compound; space group; case; experimental value; theory; remark; result
La4SnPbO10; P2/m, monoclinic; -; -; MACE-MPA-0 (machine-learned potential); -; "vt (polycrystal) 2.673 km s⁻¹; Debye temperature derived from elastic moduli 368.5 K"
LaVO4; I41/a, tetragonal; (001) facet, film thickness 8.9 Å; -; HSE06; -; "average nearest-neighbor distance 1.825 angstrom; slab thickness between the outermost nuclei 7.695 angstrom; minimum distance between any two atoms 1.672 angstrom"
SrTiO3; R-3, rhombohedral; (10-11) facet, film thickness 4.4 Å; SrTiO3 (perovskite, Pm-3m): electron affinity = 4.1 eV; r2SCAN; -; EA 1.04 eV
Nb2Si; I4/mcm, tetragonal; -; -; mBEEF; -; density of states N(E) averaged over approximately EF ± 0.4 eV 0.654 states/eV per atom
Cu2ZnHg3B2Se8; C2; -; -; HSE06; -; computed VBM–CBM gap 0.95 eV
UIr3; Pm-3m, cubic; -; -; PET-MAD-S 1.6 (machine-learned potential); -; ΔEf -0.74 eV atom⁻¹
BaCaZn; P4/nmm, tetragonal; (110) facet, film thickness 10.9 Å; -; r²SCAN+SOC; -; density of states N(E) averaged over approximately EF ± 0.2 eV 1.000 states/eV per atom
NiAg3Al; Cm, monoclinic; -; -; PBEsol+DMFT; -; "largest long-lived d-shell local moment in the paramagnetic state 0.517 Bohr magnetons; maximum instantaneous local moment of a d shell 1.024 Bohr magnetons; quasiparticle mass enhancement factor m*/mb 2.540"
In2AsSb; P4/nmm; (100) surface, 8.5 Å film; -; TASK; doubtful; workfunction 4.31 eV
Sc2SnN; R-3m, rhombohedral; (11-20) facet, film thickness 8.2 Å; -; optB88-vdW; doubtful: it includes the strain energy of another functional's geometry; γ_surf 1.51 J/m²
Au2InSn3; P-6m2, hexagonal; gold-site mercury (next to 1 Au, 1 In and 6 Sn), site fraction 1/12; -; HISS; -; density of states N(E) averaged over approximately EF ± 0.4 eV 0.380 states/eV per atom
Ta5Rh4Pd; P4/mmm; (110) surface, 8.0 Å film; -; PBEsol; -; density of states N(E) averaged over approximately EF ± 0.2 eV 1.011 states/eV per atom